Calculations on a Ga2Ir2Ta2Zr(10-11) slab (space group R-3m, rhombohedral) (3.7 Å film) with DFT (LDA) yield a N(E) within ~0.2 eV of E_F of 1.065 states/eV per atom.

With DFT (PBEsol), we obtain for PtTi4Zn (space group P4/mmm, tetragonal) (remark: without LO-TO splitting) a highest optical phonon frequency at Γ of 312 cm⁻¹.

Calculations on Cu4Mg5Pd (space group P4/mmm, tetragonal) with hybrid DFT (HSE06) yield a N(E) within ~0.2 eV of E_F of 0.272 states/eV per atom.

With DFT (r2SCAN), we obtain for a Hf2Mg2Pt3(10-11) slab (space group R-3m, rhombohedral) (3.9 Å film) a γ_surf of 1.8 J/m².

With SOGGA, we obtain for chalcopyrite AgGaSe2 (space group I-42d) (remark: doubtful: the gap is so narrow that the bands may be inverted) a m_e* of 0.05 m_0.

Calculations on a neutral nitrogen vacancy (site 2 of 4) in AlInN6Sc4 (space group P2/m, monoclinic) (24-atom cell) with DFT (r2SCAN) yield a mean radial displacement of the defect's first coordination shell (positive outward) of 0.058 Å and a max. displacement of host atoms of 0.324 Å.

With DFT (r2SCAN), we obtain for cadmium on the scandium site (site 2 of 5) in Mg3Sc12Zr (space group P4/mmm, tetragonal) (1 in 24) a ΔE_sub of -0.1 eV.

Calculations on platinum on the silicon site in Mn5Si3-type Si3Y5 (1 in 12) with DFT (PBEsol) yield a N(E) within ~0.4 eV of E_F of 0.746 states/eV per atom.

With DFT (PBEsol), we obtain for Zn3TaNb2F18 (space group Immm) a heat of formation of -2.7 eV per atom.

With WC, we obtain for MgC2 (space group P42/mnm) a calculated maximum bandgap in the neighbourhood of the Fermi energy of 2.462 eV and a calculated highest occupied to lowest unoccupied eigenvalue gap of 2.462 eV.

Calculations on a half-Heusler GaLiSi(110) slab (4.1 Å film) with DFT (PBEsol) yield a γ_surf of 0.9 J/m².

With DFT (r2SCAN), we obtain for a MoO4Ta(100) slab (space group Cmmm, orthorhombic) (3.5 Å film) a mean nearest-neighbor separation of 1.953 Å, a slab thickness between the outermost nuclei of 2.618 Å and a shortest interatomic distance of 1.925 Å.

With DFT (r2SCAN), we obtain for a NbPt3Ti2(001) slab (space group Imma, orthorhombic) (17.7 Å film) a net magnetic moment μ of 0.2 μ_B/atom.

Calculations on ZrTiSn (space group I4/mmm) with DFT (PBEsol) (remark: doubtful) yield a net magnetic moment μ of 0.1 μ_B/atom.

With optPBE-vdW, we obtain for a CoFeNi(110) slab (space group P4/mmm, tetragonal) (3.5 Å film) a net magnetic moment μ of 1.8 μ_B/atom.

Calculations on a CoPt8(100) slab (space group I4/mmm, tetragonal) (4.1 Å film) with PBEsol+SOC (remark: doubtful) yield a γ_surf of 2.4 J/m².